Calculated properties

(100)-oriented AuPd<sub>2</sub>Zr surface [I4/mmm], film thickness 6.0 Å by PBEsol -> surface energy 2.10 J/m^2
NiCo<sub>2</sub>Ir, (11-20)-cut slab, roughly 8 Å in thickness, outermost Co sites occupied by Pt by TM -> magnetization M 0.93 μ_B/atom
InPd<sub>6</sub>Cr [P4/mmm], In<sub>Cr</sub><sup>0</sup> defect, 32-atom supercell by PBEsol -> average outward breathing displacement of the defect's nearest neighbours 0.052 Å, max. displacement of host atoms 0.060 Å
(100)-oriented magnesium selenate surface [I-4], film thickness 10.8 Å by vdW-DF3-opt1 -> ionization potential 8.62 eV
K3Ta2NbO9 [Cmmm], neutral Ta vacancy, 30-atom cell by r²SCAN -> average outward breathing displacement of the defect's nearest neighbours 0.104 Å, max. displacement of host atoms 0.194 Å
laitakarite (Bi<sub>4</sub>Se<sub>3</sub>) [R-3m], Cl<sub>Se</sub> defect (3-fold site), substitution level 1/12 by LDA -> substitution energy E<sub>sub</sub> -0.38 eV
ScGa2Al3N6 [P3m1], S substituting for N (site 4 of 6), 1 in 18 by r²SCAN -> cell length a 3.216 Å, cell parameter along the c axis 15.84 Å, mean dopant–neighbour distance over the 4 closest atoms 2.313 Å, relative change in volume per atom 3.949 %
CaNi4Sn2 [I4/mcm], (101) surface, 13.6 Å film by PBEsol -> work function φ 4.02 eV
RuLa<sub>2</sub>Ca<sub>2</sub> [P2/m], Fe<sub>Ru</sub> defect, substitution level 1/6 by PBEsol -> substitution energy E<sub>sub</sub> 0.77 eV
hexagonal zinc telluride [P6<sub>3</sub>mc], Fe<sub>Zn</sub> defect, Fe doping level: 25% by PBEsol (remark: doubtful: the moment doesn't fit the electron count, so bands are partly filled on this k-mesh) -> total magnetic moment per cell 3.555 Bohr magnetons, largest atomic spin magnetic moment 3.058 Bohr magnetons
Hf2Ru6C [Fm-3m], (111) surface, 18.3 Å film by HSE06 (remark: doubtful: it includes the strain energy of another functional's geometry) -> surface energy 2.81 J/m^2
CdHg3Se2Te2 [R3m] by Stillinger-Weber (force field) -> lowest optical phonon frequency at Γ (imaginary shown as negative) 29.38 cm-1
YRhAl4Ge2 [R-3m], (11-20) surface, 6.1 Å film by HSEsol -> computed bandgap energy 0.00 eV
Ga<sub>5</sub>N<sub>2</sub>As<sub>3</sub> [C2], O<sub>i</sub><sup>0</sup> defect, 30-atom supercell by B1WC -> computed widest DOS gap near the Fermi level E<sub>F</sub> 1.367 eV, computed energy of the lowest unoccupied state relative to the highest occupied state 1.367 eV
ZrSnS2Te2 [P-3m1], neutral Te-on-Sn antisite, 24-atom cell, from the pure elements by r2SCAN+D3(BJ) -> formation enthalpy 0.72 eV
SbTeCl [P3m1], two-dimensional structure, 1L nanosheet by TASK (remark: doubtful) -> electron affinity χ 4.60 eV
Bi<sub>2</sub>Pb<sub>3</sub>S<sub>6</sub> [P-1] by HSE06 -> computed widest DOS gap near the Fermi level E<sub>F</sub> 1.102 eV, computed energy of the lowest unoccupied state relative to the highest occupied state 1.102 eV
Pb<sub>2</sub>Ca<sub>2</sub>SbBiS [I4mm] by HSE06 -> ΔE<sub>f</sub> -0.70 eV per atom
(110)-oriented ZnCoRhTi surface [F-43m], film thickness 4.2 Å by r2SCAN+rVV10 -> work function φ 4.58 eV
AuPt<sub>2</sub>Sc<sub>3</sub> [P4/mmm], Sc<sub>Pt</sub><sup>0</sup> defect, 24-atom supercell, elemental reference states by AM05 (remark: doubtful: it includes the strain energy of another functional's geometry) -> formation enthalpy 2.39 eV
PdTe<sub>4</sub> [P-1], H<sub>i</sub><sup>0</sup> defect, 30-atom supercell by OFR2 -> DOS within ~0.4 eV of E<sub>F</sub> 0.516 states/eV per atom
(100)-oriented hafnium germanate surface [P4/nbm], film thickness 7.6 Å by PBEsol -> electron affinity χ 4.08 eV
(001)-oriented pyrite-type GeN<sub>2</sub> surface [Pa-3], film thickness 7.0 Å by r²SCAN -> ionization potential 5.14 eV
FePt2Ni8 [C2/m] by MACE-MPA-0 (machine-learned potential) -> VRH shear modulus G 87.25 GPa, VRH Young's modulus 230.6 GPa, Poisson's ratio ν<sub>H</sub> in the Hill approximation 0.321, polycrystalline longitudinal sound velocity 5.361 km/s, isotropic aggregate V<sub>S</sub> 2.750 km/s, elastic Debye temperature θ<sub>D</sub> 400.8 K
AlGaZn<sub>2</sub>Zr<sub>2</sub>, (11-20)-cut slab, roughly 8 Å in thickness, outermost Al sites occupied by Mg by MS0 -> work function φ 4.27 eV
TaNb2VC2 [P3m1], (11-20) surface, 6.1 Å film by rev-vdW-DF2 -> work function φ 3.58 eV
Hg3Zn4Te7 [P1], Cd substituting for Hg (site 1 of 3), 1 in 6 by HSE06 (remark: doubtful: it includes the strain energy of another functional's geometry) -> substitution energy E<sub>sub</sub> -0.63 eV
LiZrRhPb [F-43m] by PBEsol (remark: doubtful) -> directionally averaged hole effective mass (harmonic mean) 0.916 m_0
(110)-oriented CuBO<sub>2</sub> surface [I-42d], film thickness 15.2 Å by HISS -> computed direct band gap 4.058 eV
TaZr<sub>2</sub>Hf<sub>3</sub>N<sub>6</sub> [P3m1], C<sub>N</sub> defect (site 5 of 6), substitution level 1/24 by HSE06 (remark: doubtful: it includes the strain energy of another functional's geometry) -> substitution energy E<sub>sub</sub> 0.94 eV
TiPt2Ga [Pmmn] by PBEsol -> DOS within ~0.4 eV of E<sub>F</sub> 0.570 states/eV per atom
SrCuZn2Ga [Imm2], (010) surface, 8.5 Å film by vdW-DF3-opt1 -> work function φ 3.69 eV